ZnTe (F-43m), P on Te's site, charge -1, no free-carrier scattering
functional: r²SCAN + T-matrix and Boltzmann transport
remark: this method missed its lab check on dopants that give free carriers; the defect's scattering is probably a little low
threshold defect concentration (lowering the lattice thermal conductivity at 300 K by 10%): 3.7e+19 cm⁻³
threshold defect concentration (lowering the lattice thermal conductivity at 300 K by 50%): 5.2e+20 cm⁻³

bare TiN(100), surface Ti atom (bonded to H and 5 N; level with the adsorbate-free surface's top heavy atom) beside the adsorbed product of the step H2O → OH* + H* (H2O dissociates at a bond to H), coverage 0.86 per nm²
functional: r²SCAN+rVV10
remark: the product may have lower forms
bond length Ti-H: 1.78 Å
shortest bond length Ti-N: 2.12 Å
longest bond length Ti-N: 2.19 Å

gas-phase ligand exchange SiH(N(CH3)2)3 + Zn(C2H5)2 → SiH(CH2CH3)(N(CH3)2)2 + Zn(N(CH3)2)(C2H5)
functional: transition-state theory with Eckart tunneling on r²SCAN-D4//ωB97X-D3(BJ)
remark: not checked against measurements
log10 of the rate constant in cm³ molecule⁻¹ s⁻¹ (100 °C, high-pressure limit): -29.5
log10 of the rate constant in cm³ molecule⁻¹ s⁻¹ (200 °C, high-pressure limit): -26.9
log10 of the rate constant in cm³ molecule⁻¹ s⁻¹ (300 °C, high-pressure limit): -25.2
log10 of the rate constant in cm³ molecule⁻¹ s⁻¹ (400 °C, high-pressure limit): -24.0

HfF₄ (-111) surface, reaction Hf* + 4 F* + 4 HCl(g) → Hf vacancy + HfCl4(g) + 4 HF(g) at a top Hf atom (originally bonded to 6 F), 1.78 nm² cell
functional: RPBE//r²SCAN+rVV10
remark: r2SCAN+rVV10 missed its lab check on which materials etch
overall reaction energy per atom removed: 2.06 eV

P-doped 2H-MoS₂ (P63/mmc) with 1.56% of S sites substituted (5.8×10²⁰ cm⁻³), bulk layered crystal, periodic array of neutral dopants, at the undoped r2SCAN+rVV10 lattice, no spin-orbit coupling
functional: HSE06 on r²SCAN+rVV10 geometries
remark: not checked against measurements
number of free holes per dopant: 1
computed band gap of the undoped host: 1.489 eV

clean GaN(10-10), ordered monolayer of the phosphonic acid C7H9O3P (R-PO(OH)2 → RPO3H* + H*, R = benzyl, H* on a surface anion)
functional: BEEF-vdW on rev-vdW-DF2 geometries
remark: this kind of calculation missed its lab check; at one density or more, protons moved, so the layer isn't quite the equation's product
packing density with the lowest energy per molecule (out of 2.43, 3.04 and 4.06): 2.43 molecules/nm²

4H-carborundum, Mg_Si–P_C complex, 4H polytype, charge +1, spin 1, on the quasi-cubic site of C and the quasi-cubic site of Si, about Cs symmetry, nucleus: C with 4 Si at 1.87 to 1.90 Å, 2.85 Å from the atom with the most spin, mean of 2 alike
functional: DD-PBE0 on HSE06 geometries
isotropic ¹³C hyperfine coupling a: 4.90 MHz
axial ¹³C hyperfine coupling b (A∥ = a + 2b): 2.84 MHz
net spin on the atom (in its Voronoi cell): 0.052 electrons

oxygen vacancy near the Si₂N₂O/Si(001) interface, 1.9 Å into the amorphous Si2N2O from interface 1, at a site bonded to 2 Si, Fermi level at the VBM of Si, against O2 molecules
functional: HISS
remark: one site in one model; not checked against measurements
formation energy (charge +2): 6.71 eV
formation energy (charge +1): 7.37 eV
formation energy (charge 0): 5.46 eV

clean rutile TiO₂(110) surface, surface Ti atom (bonded to 5 O, and to N of the adsorbate; 1.2 Å below the adsorbate-free surface's top heavy atom; one of 2 alike) beside reacted Hf(NMe2)4 (split into C6H18HfN3 (on O and Ti) and C2H6N (on Ti)), coverage 0.87 per nm²
functional: HSE06 ΔSCF on r²SCAN+rVV10 geometries
remark: its lab check passed, but had no case like this; other products may be lower; less sure, as electrons probably drifted into a level that the hole pulls down; less sure for a transition metal in a compound
core-level Ti 2p3/2 binding-energy shift (relative to the substrate's own line): 0.08 eV

ZrSi2 (Cmcm), Ge on Zr's site
functional: optB86b-vdW on r²SCAN geometries
remark: not checked against measurements
solution energy (against bulk Ge and bulk Zr): 4.23 eV

single O atom on free-standing 1L h-BN with a four-atom vacancy of one N plus its three first neighbours, at the transition state for passing through
functional: r²SCAN+rVV10
remark: bonds of the sheet break open; within the noise
harmonic wavenumber of the guest with the sheet held still (3rd highest mode, negative if imaginary): -97 cm-1

the gas-phase dissociative ionization e⁻ + HfCl3(OEt) → HfCl3 + OEt⁺ (rearranged) + 2 e⁻
functional: CCSD(T)//ωB97X-D3(BJ)
remark: not checked against measurements
thermochemical threshold energy at 0 K: 11.78 eV

rock-salt lead monosulfide, Ba_Pb, with the pure elements as reservoirs
functional: HSE06
remark: not checked against measurements
formation energy with Fermi level in mid gap: -3.33 eV
most stable charge with Fermi level in mid gap: 0.00 e
formation energy with Fermi level at valence band top (charge 0): -3.33 eV

Mo-doped 2H-WSe₂ (P63/mmc) with 4.17% of W sites substituted (6.7×10²⁰ cm⁻³), bulk layered crystal, periodic array of neutral dopants, at the undoped r2SCAN+rVV10 lattice, no spin-orbit coupling
functional: HSE06 on r²SCAN+rVV10 geometries
remark: not checked against measurements
band velocity relative to the undoped band's (corrected for the array's band folding, conduction band, at the level that one electron per dopant would reach): 0.98
spectral weight kept by the unfolded band (conduction band, at the level that one electron per dopant would reach): 98 %
share of the band on Mo (conduction band, at the level that one electron per dopant would reach): 7.3 %
share of the band on the replaced atom before doping (conduction band, at the level that one electron per dopant would reach): 3.2 %

adsorbed H₂ reacting with adsorbed Br to give adsorbed HBr plus adsorbed H on the tetragonal MoSi₂(110) surface terminated by both Mo and Si
functional: RPBE//rev-vdW-DF2
remark: the top lies below the separated reactants or products
activation barrier from the separately adsorbed reactants: 1.38 eV

amorphous InGaZnO_x (In/Ga/Zn molar ratio 5/1/6), O atom (bonded to 4 Zn; 3.09 Å from the defect) at interstitial H (charge +1; as a hydroxyl; nearest metals Zn at 2.4 Å, Ga at 2.6 Å, Zn at 2.6 Å, Zn at 2.7 Å and In at 2.8 Å)
functional: r2SCAN
remark: not checked against measurements; a learned potential made the glass; without the cell's charged background, about 0.2 eV higher per unit of positive charge; with the core hole its sign may differ
initial-state O 1s binding-energy shift (relative to its element's mean in the defect-free film): 0.16 eV
initial-state O 1s binding-energy shift (relative to the same atom without the defect): 0.07 eV

beta-gallium sesquioxide (C2/m), Al_Ga–Ti_Ga complex, charge 0, spin 1/2, on the Ga site with 6 O at a mean 2.00 Å and the Ga site with 6 O at a mean 2.00 Å, about C1 symmetry, nucleus: Ti with 6 O at 1.96 to 2.15 Å, part of the defect and with the most spin
functional: r²SCAN on HSE06 geometries
remark: transition-metal guests' couplings missed their lab check; much of the isotropic part may be the PAW potential's error; the orbital term is left out, and may be large; in a test radical the isotropic part was over 25% off the all-electron value
isotropic ⁴⁷Ti hyperfine coupling a: 18.4 MHz

WO2Cl2 adsorbed on Si-terminated tetragonal WSi2(112) precovered with 7.2 H per nm², 1.24 nm² cell
functional: RPBE//rev-vdW-DF2
remark: the same calculation in rev-vdW-DF2 missed its lab check on clean surfaces; the layer rearranges into a higher form than its reference, and a lower one may exist; it may split as it lands
change in adsorption energy from the clean surface (positive if weaker): 0.44 eV

monoclinic HfO2 (P21/c), S on O's site next to interstitial Cu, in its lowest form at each charge
functional: r2SCAN
remark: the supercell may bias an open shell's anisotropy; not checked against measurements
lowest principal value of the elastic dipole (positive if it expands the crystal) (charge +2, Fermi level at the valence band top): 8.2 eV
middle principal value of the elastic dipole (positive if it expands the crystal) (charge +2, Fermi level at the valence band top): 13.4 eV
highest principal value of the elastic dipole (positive if it expands the crystal) (charge +2, Fermi level at the valence band top): 31.3 eV

amorphous In-Ga-Zn oxide (In:Ga:Zn = 2:1:3), Zn atom (bonded to 4 O; 3.98 Å from the defect) (the higher in coupling of 2 such) at an O vacancy (charge +2; the missing O was bonded to 3 In and 1 Zn; nearest metals In at 2.2 Å, Zn at 2.4 Å, In at 2.4 Å, In at 2.5 Å and Zn at 2.8 Å)
functional: HSE06 on r²SCAN geometries
remark: such values missed their lab check; a learned potential made the glass
quadrupole coupling C_Q of ⁶⁷Zn: 40.4 MHz

ML ZrS₂ atop polar ML CuBiP₂S₆, √3×√3 on 1×1 cells, rotated by 30°, the polar layer strained to fit, the polar layer's dipole towards ZrS2, which lies on its side with the Cu
functional: optB86b-vdW
remark: not checked against measurements
valence band offset (ZrS2's edge minus the polar layer's): -0.460 eV
valence band edge of ZrS2 relative to the vacuum below the polar layer: -6.826 eV
conduction band edge of ZrS2 relative to the vacuum below the polar layer: -5.712 eV

α-Al2O3 (R-3c), C on Al's site next to Ga on Al's site, charge +3, spin 1, about C1 symmetry, nucleus: O with 3 Al at 1.84 to 2.03 Å, 2.81 Å from the atom with the most spin
functional: r²SCAN on HSE06 geometries
quadrupole coupling eQVzz/h of ¹⁷O: -9.85 MHz
net spin on the atom (in its Voronoi cell): 0.639 electrons

hexagonal tantalum(III) nitride (P-6m2), Zn impurity, rich limits set by the pure elements or spontaneous vacancies, ignoring other compounds
functional: PBEsol on r²SCAN geometries
remark: the same calculation in r2SCAN missed its lab check; may not be converged with the cell's size; this route is in doubt
equilibrium activation energy of diffusion by N vacancies, from its most stable site (Ta-rich): 7.41 eV
equilibrium activation energy of diffusion by N vacancies, from its most stable site (N-rich): 15.41 eV

Si(001)/nitrided SiO₂/HfO₂ stack, model's 12 Hf atoms bonded to six O in the amorphous HfO2 in a stack
functional: PBEsol on HSE06 geometries
remark: atoms' shifts narrowly missed their lab check; one small model of the interface; the frozen core made Hf's shifts 21% too large in test molecules
mean initial-state Hf 4f binding-energy shift (relative to the mean line inside the amorphous HfO2): -0.01 eV
lowest initial-state Hf 4f binding-energy shift (relative to the mean line inside the amorphous HfO2): -0.57 eV
highest initial-state Hf 4f binding-energy shift (relative to the mean line inside the amorphous HfO2): 0.25 eV